DFT results

Formula & Space group & Case & Theory & Result \\
\hline
Hf$_4$NiGa (310) & P4/mcc & - & r²SCAN & surface energy 2.0 J/m² \\
AgCoPO$_4$ & P$\bar{1}$ & - & r2SCAN+U+rVV10 & shear modulus 35 GPa; Young's modulus 93 GPa \\
RbCaH3 & Pm-3m & - & r²SCAN & bulk modulus 26 GPa \\
Cd$_{20}$Ni$_{2}$Nd & Fd$\bar{3}$m & - & r²SCAN & volume 20 Å³ per atom \\
alpha-Sr$_2$VO$_4$ & - & - & r²SCAN & shear modulus 78 GPa; Young's modulus 200 GPa \\
NaMgH3 & Pnma & - & r²SCAN & mean energy to give off all its H2 1.00 eV per molecule; mass that it can give off as H2 6.01 % \\
Ni$_3$VTe$_4$ & P$\bar{4}$3m & - & r²SCAN & magnetic moment 0.3 μB per atom \\
MnPd$_3$Zn$_{12}$ & P4/mmm & - & GGA-PBEsol & volume 14 Å³ per atom \\
Fe$_{13}$Co$_2$ (11$\bar{2}$) & C2/m & - & r²SCAN & surface energy 2.7 J/m² \\
SrBi$_2$Mo$_4$O$_{16}$ & C2/c & - & HSE & theoretical band gap 3.8 eV \\
Zr4MnCu & I422 & - & r²SCAN & largest atomic moment 3.23 μB; magnetisation 0.00 T; size of the spin polarisation at Fermi level 0.00 %; lead of parallel spins over the best other order -22 meV per magnetic atom \\
SrCa$_3$Ru$_4$O$_{12}$ & Pm & - & derived from VASP (r2SCAN) and from the RPA on formation and cohesion (on r2SCAN's orbitals) & excess of the RPA's formation energy over the functional's 0.12 eV per atom \\
ScPd6Bi & P4/mmm & - & r²SCAN & bulk modulus 151 GPa \\
Fe$_3$Zn$_4$ & I4/mmm & double counting: fixed, bands: r2scan, kelvin: 600 & r2SCAN+DMFT at 600 K with a fixed double counting & magnetic ions' share of the states at the poorer edge of the gap by DMFT, taken as 0 if there is no gap or a wide band sets it 0.00 %; mean lasting moment of the Fe atoms by DMFT 1.51 μB \\
CdZnMnTe$_3$ & Imm2 & - & r2SCAN+rVV10 & formation energy -0.5 eV per atom \\
CaIn & I4/mmm & - & r²SCAN & shear modulus 24 GPa; Young's modulus 60 GPa \\